First-principles data

Within r2SCAN+rVV10, the (0001) surface plane of BaSrCuZn [R3m] (Ba termination above CuZn and, on the other side, Sr termination above CuZn) is found to have a mean surface energy of 0.31 J/m², a cleavage energy of 38.2 meV/Å² and a mean tensile surface stress averaged over directions of -0.3 N/m.
Within r2SCAN+rVV10 with HSE06 band edges, Te vacancy in sulvanite Cu3NbTe4 [P-43m] (in the growth that favours it most) is found to have a formation energy with Fermi level in mid gap of 3.34 eV.
Within DFT (r2SCAN), the (001) surface plane of YNiSi3 [Cmmm] (YSi termination above NiSi2) is found to have a work function of 3.69 eV.
Within r2SCAN+rVV10, the (110) surface plane of MgHg2Te3 [Cmc21] (MgHgTe2 termination above Hg2Te2, from the bulk band edges) is found to have an ionization energy of 5.29 eV.
Within hybrid DFT (HSE06), the (010) surface plane of La2ScCrS6 [P21/c] (S termination above S and La, from the bulk band edges) is found to have an electron affinity of 4.51 eV.
The O_i defect in K2NiF4-type Sr2HfO4 was studied in r2SCAN with HSE06 band edges (remark: further charges may be stable; The perfect crystal gains by a distortion that a defect or a carrier set off in another calculation, so it is probably unstable at 0 K, and these numbers are for the undistorted form), where its transition level above valence band (0/-2) equals 2.33 eV and its transition level below conduction band (0/-2) equals 2.94 eV.
Within DFT (r2SCAN), the V_O^{0} defect in thortveitite-type indium germanate (site 2c at 0 0 0.5, O-rich) is found to have a unrelaxed formation energy of 4.44 eV and a change of net moment of 0.0 μB.
The (100) surface of L10 NiCu [P4/mmm] (ending in half a plane of Ni over Cu) was studied in DFT (r2SCAN), where its surface energy equals 2.08 J/m².
Within hybrid DFT (HSE06), the (010) surface plane of (H3O)Al(H5O2)F5·2H2O [Pc] (AlF4 termination above 6 H, from the bulk band edges) is found to have an electron affinity of 1.30 eV.
The (110) surface plane of inverse Heusler Fe2CoSi [F-43m] (Fe2CoSi termination above Fe2CoSi) was studied in DFT (r2SCAN), where its outer atoms move out from slab middle (Si) equals -0.01 Å and its outer atoms move out from slab middle (Co) equals -0.03 Å.
Within DFT (r2SCAN), the (110) surface plane of L12 Cu3Zn (CuZn termination above 2 Cu and, on the other side, 2 Cu termination above CuZn) is found to have a mean surface energy of 1.68 J/m² and a mean tensile surface stress averaged over directions of 1.1 N/m.
Within hybrid DFT (HSE06), PtSn3S8 [R-3m] is found to have a calculated layer band gap of 2.42 eV.